HSE06+D3(BJ) predicts that S on O's site near the interface of amorphous HfO2 on monolayer MoS2 (5.5 Å into the amorphous HfO2 from interface 2, at a site bonded to 3 Hf) (remark: one site in one model; this method missed its lab check) has a 33S isotropic hyperfine interaction at the main spin-bearing atom, charge state +3 of 47.7 MHz.